Computed values

| compound | system | theory | remark | ¹⁷O quadrupole coupling C_Q (eQV_zz/h) [MHz] | quadrupolar asymmetry parameter η_Q |
|---|---|---|---|---|---|
| low-density amorphous InGaZnO4 (5.24 g/cm³) | O atom (bonded to 2 Ga and 1 Zn; to 2 Ga and 2 Zn without the defect; 2.65 Å from the defect) at an O vacancy holding one H (charge +1; as H on metal; the missing O was bonded to 2 Ga and 1 Zn; nearest metals Ga at 1.7 Å, Ga at 1.8 Å, Zn at 3.4 Å, Ga at 3.9 Å and In at 3.9 Å) | r2SCAN | such values missed their lab check; a learned potential made the glass | -4.02 | 0.78 |